compound	case	method	remark	segregation energy from a substitutional site in bulk Rh (negative if bound) [eV]
Zn at the Σ3 (112)[1-10] symmetric tilt grain boundary in fcc Rh	substituting for Rh 0.5 Å from the boundary plane, one solute atom per 0.71 nm²	r2SCAN	this method missed its lab check	-0.08